HoPS4 (I41/acd) by r2SCAN shifted to the HSE06 gap (remark: 4f levels left out) -> onset of direct absorption at 1 per μm 3.27 eV, computed onset above band gap 0.07 eV, onset of direct absorption at 10 per μm 4.15 eV, direct absorption at 589 nm 0.00 per μm, efficiency of an ideal solar cell 0.5 μm thick by direct absorption 2.2 %
LiAt (P63mc) by r2SCAN+rVV10 shifted to the HSE06 gap -> onset of direct absorption at 1 per μm 4.13 eV, computed onset above band gap 0.02 eV, onset of direct absorption at 10 per μm 4.97 eV, direct absorption at 589 nm 0.00 per μm, efficiency of an ideal solar cell 0.5 μm thick by direct absorption 0.0 %
Tl$_3$Hg$_2$ZnF$_9$ (No. 164) by r2SCAN shifted to the HSE06 gap -> onset of direct absorption at 1 per μm 4.93 eV, computed onset above band gap 0.71 eV, onset of direct absorption at 10 per μm 5.41 eV, direct absorption at 589 nm 0.00 per μm, efficiency of an ideal solar cell 0.5 μm thick by direct absorption 0.0 %
LiBiF4 (I41/a) by r2SCAN shifted to the HSE06 gap+SOC -> onset of direct absorption at 1 per μm 5.62 eV, computed onset above band gap 0.20 eV, onset of direct absorption at 10 per μm 5.96 eV, direct absorption at 589 nm 0.00 per μm, efficiency of an ideal solar cell 0.5 μm thick by direct absorption 0.0 %
YAcBi2O6 (R3) by r2SCAN shifted to the HSE06 gap+SOC -> onset of direct absorption at 1 per μm 3.77 eV, computed onset above band gap 0.07 eV, onset of direct absorption at 10 per μm 3.88 eV, direct absorption at 589 nm 0.00 per μm, efficiency of an ideal solar cell 0.5 μm thick by direct absorption 0.3 %
strontium gallate (No. 4) by r2SCAN shifted to the HSE06 gap -> onset of direct absorption at 1 per μm 4.86 eV, computed onset above band gap 0.05 eV, onset of direct absorption at 10 per μm 5.49 eV, direct absorption at 589 nm 0.00 per μm, efficiency of an ideal solar cell 0.5 μm thick by direct absorption 0.0 %
C$_8$H$_{12}$I$_2$ (No. 15) by r2SCAN+rVV10 shifted to the HSE06 gap -> onset of direct absorption at 1 per μm 4.20 eV, computed onset above band gap 0.12 eV, onset of direct absorption at 10 per μm 4.26 eV, direct absorption at 589 nm 0.00 per μm, efficiency of an ideal solar cell 0.5 μm thick by direct absorption 0.0 %
KSr2Ta3O10 (P4/mmm) by r2SCAN shifted to the HSE06 gap -> onset of direct absorption at 1 per μm 4.79 eV, computed onset above band gap 1.23 eV, onset of direct absorption at 10 per μm 5.66 eV, direct absorption at 589 nm 0.00 per μm, efficiency of an ideal solar cell 0.5 μm thick by direct absorption 0.0 %
Cs2CaZnF6 (P-3m1) by r2SCAN shifted to the HSE06 gap -> onset of direct absorption at 1 per μm 8.39 eV, computed onset above band gap 1.01 eV, onset of direct absorption at 10 per μm 9.10 eV, direct absorption at 589 nm 0.00 per μm, efficiency of an ideal solar cell 0.5 μm thick by direct absorption 0.0 %
silica (No. 15) by r2SCAN shifted to the HSE06 gap -> onset of direct absorption at 1 per μm 9.11 eV, computed onset above band gap 1.50 eV, onset of direct absorption at 10 per μm 9.57 eV, direct absorption at 589 nm 0.00 per μm, efficiency of an ideal solar cell 0.5 μm thick by direct absorption 0.0 %
KLiMgCl$_4$ (No. 11) by r2SCAN+rVV10 shifted to the HSE06 gap -> onset of direct absorption at 1 per μm 6.44 eV, computed onset above band gap 0.14 eV, onset of direct absorption at 10 per μm 7.33 eV, direct absorption at 589 nm 0.00 per μm, efficiency of an ideal solar cell 0.5 μm thick by direct absorption 0.0 %
CsBiCo$_2$Cl$_8$ (No. 148) by r2SCAN+U+rVV10 shifted to the HSE06 gap -> onset of direct absorption at 1 per μm 4.12 eV, computed onset above band gap 0.04 eV, onset of direct absorption at 10 per μm 4.39 eV, direct absorption at 589 nm 0.00 per μm, efficiency of an ideal solar cell 0.5 μm thick by direct absorption 0.0 %
Ba$_2$V$_3$O$_8$(OH) (No. 11) by r2SCAN+U shifted to the HSE06 gap -> onset of direct absorption at 1 per μm 3.97 eV, computed onset above band gap 0.83 eV, onset of direct absorption at 10 per μm 4.37 eV, direct absorption at 589 nm 0.00 per μm, efficiency of an ideal solar cell 0.5 μm thick by direct absorption 0.3 %
C$_6$H$_5$Ag$_2$ClO$_5$S (No. 14) by r2SCAN+rVV10 shifted to the HSE06 gap -> onset of direct absorption at 1 per μm 3.75 eV, computed onset above band gap 0.15 eV, onset of direct absorption at 10 per μm 4.02 eV, direct absorption at 589 nm 0.00 per μm, efficiency of an ideal solar cell 0.5 μm thick by direct absorption 0.4 %
C$_{13}$H$_{10}$N$_2$O$_6$S (No. 2) by r2SCAN+rVV10 shifted to the HSE06 gap -> onset of direct absorption at 1 per μm 2.85 eV, computed onset above band gap 0.02 eV, onset of direct absorption at 10 per μm 4.02 eV, direct absorption at 589 nm 0.00 per μm, efficiency of an ideal solar cell 0.5 μm thick by direct absorption 5.1 %
Na3AcBi2S6 (C2/m) by r2SCAN+rVV10 shifted to the HSE06 gap -> onset of direct absorption at 1 per μm 3.26 eV, computed onset above band gap 0.22 eV, onset of direct absorption at 10 per μm 3.46 eV, direct absorption at 589 nm 0.00 per μm, efficiency of an ideal solar cell 0.5 μm thick by direct absorption 2.4 %
Y(OH)$_2$Br (No. 11) by r2SCAN+rVV10 shifted to the HSE06 gap -> onset of direct absorption at 1 per μm 5.92 eV, computed onset above band gap 0.75 eV, onset of direct absorption at 10 per μm 6.16 eV, direct absorption at 589 nm 0.00 per μm, efficiency of an ideal solar cell 0.5 μm thick by direct absorption 0.0 %
CsMn4Cl9 (I41/a) by r2SCAN+U+rVV10 shifted to the HSE06 gap -> onset of direct absorption at 1 per μm 5.38 eV, computed onset above band gap 0.09 eV, onset of direct absorption at 10 per μm 5.85 eV, direct absorption at 589 nm 0.00 per μm, efficiency of an ideal solar cell 0.5 μm thick by direct absorption 0.0 %
ErTmO$_2$Se (No. 11) by r2SCAN shifted to the HSE06 gap (remark: 4f levels left out) -> onset of direct absorption at 1 per μm 3.92 eV, computed onset above band gap 0.13 eV, onset of direct absorption at 10 per μm 4.57 eV, direct absorption at 589 nm 0.00 per μm, efficiency of an ideal solar cell 0.5 μm thick by direct absorption 0.1 %
NaLi$_2$Co(CO$_3$)(PO$_4$) (No. 4) by r2SCAN+U shifted to the HSE06 gap -> onset of direct absorption at 1 per μm 5.74 eV, computed onset above band gap 0.88 eV, onset of direct absorption at 10 per μm 6.51 eV, direct absorption at 589 nm 0.00 per μm, efficiency of an ideal solar cell 0.5 μm thick by direct absorption 0.0 %
Na$_2$BeSnCl$_6$ (No. 146) by r2SCAN+rVV10 shifted to the HSE06 gap -> onset of direct absorption at 1 per μm 4.96 eV, computed onset above band gap 0.05 eV, onset of direct absorption at 10 per μm 5.00 eV, direct absorption at 589 nm 0.00 per μm, efficiency of an ideal solar cell 0.5 μm thick by direct absorption 0.0 %
C$_{18}$H$_{18}$N$_8$NiO$_2$ (No. 2) by r2SCAN+rVV10 shifted to the HSE06 gap -> onset of direct absorption at 1 per μm 4.97 eV, computed onset above band gap 0.60 eV, onset of direct absorption at 10 per μm 5.40 eV, direct absorption at 589 nm 0.00 per μm, efficiency of an ideal solar cell 0.5 μm thick by direct absorption 0.0 %
CsNa2PuI6 (R3) by r2SCAN+rVV10 shifted to the HSE06 gap -> onset of direct absorption at 1 per μm 3.39 eV, computed onset above band gap 0.56 eV, onset of direct absorption at 10 per μm 5.22 eV, direct absorption at 589 nm 0.00 per μm, efficiency of an ideal solar cell 0.5 μm thick by direct absorption 1.9 %
C$_{16}$H$_{10}$CdN$_4$O$_4$S$_2$ (No. 2) by r2SCAN+rVV10 shifted to the HSE06 gap -> onset of direct absorption at 1 per μm 3.75 eV, computed onset above band gap 0.06 eV, onset of direct absorption at 10 per μm 4.01 eV, direct absorption at 589 nm 0.00 per μm, efficiency of an ideal solar cell 0.5 μm thick by direct absorption 0.4 %
RbLuO2 (P63/mmc) by r2SCAN shifted to the HSE06 gap -> onset of direct absorption at 1 per μm 5.20 eV, computed onset above band gap 0.04 eV, onset of direct absorption at 10 per μm 5.65 eV, direct absorption at 589 nm 0.00 per μm, efficiency of an ideal solar cell 0.5 μm thick by direct absorption 0.0 %
C$_8$H$_7$BrO (No. 9) by r2SCAN+rVV10 shifted to the HSE06 gap -> onset of direct absorption at 1 per μm 4.29 eV, computed onset above band gap 0.00 eV, onset of direct absorption at 10 per μm 4.29 eV, direct absorption at 589 nm 0.00 per μm, efficiency of an ideal solar cell 0.5 μm thick by direct absorption 0.0 %
KSmHP$_3$O$_{10}$ (No. 2) by r2SCAN shifted to the HSE06 gap (remark: 4f levels left out) -> onset of direct absorption at 1 per μm 8.06 eV, computed onset above band gap 0.63 eV, onset of direct absorption at 10 per μm 8.57 eV, direct absorption at 589 nm 0.00 per μm, efficiency of an ideal solar cell 0.5 μm thick by direct absorption 0.0 %
PbEuF$_7$ (No. 4) by r2SCAN shifted to the HSE06 gap -> onset of direct absorption at 1 per μm 5.04 eV, computed onset above band gap 0.02 eV, onset of direct absorption at 10 per μm 7.46 eV, direct absorption at 589 nm 0.00 per μm, efficiency of an ideal solar cell 0.5 μm thick by direct absorption 0.0 %
NaSn$_2$MoF$_8$ (No. 2) by r2SCAN+U shifted to the HSE06 gap -> onset of direct absorption at 1 per μm 3.90 eV, computed onset above band gap 0.48 eV, onset of direct absorption at 10 per μm 4.87 eV, direct absorption at 589 nm 0.00 per μm, efficiency of an ideal solar cell 0.5 μm thick by direct absorption 0.2 %
C12H10Cl2N6O8 (P-1) by r2SCAN+rVV10 shifted to the HSE06 gap -> onset of direct absorption at 1 per μm 2.99 eV, computed onset above band gap 0.02 eV, onset of direct absorption at 10 per μm 4.17 eV, direct absorption at 589 nm 0.00 per μm, efficiency of an ideal solar cell 0.5 μm thick by direct absorption 3.3 %
C17H13CuN3O6 (C2) by r2SCAN+rVV10 shifted to the HSE06 gap -> onset of direct absorption at 1 per μm 3.90 eV, computed onset above band gap 0.39 eV, onset of direct absorption at 10 per μm 5.17 eV, direct absorption at 589 nm 0.00 per μm, efficiency of an ideal solar cell 0.5 μm thick by direct absorption 0.2 %
CsTlHgBr$_4$ (No. 11) by r2SCAN+rVV10 shifted to the HSE06 gap -> onset of direct absorption at 1 per μm 3.53 eV, computed onset above band gap 0.15 eV, onset of direct absorption at 10 per μm 3.79 eV, direct absorption at 589 nm 0.00 per μm, efficiency of an ideal solar cell 0.5 μm thick by direct absorption 1.1 %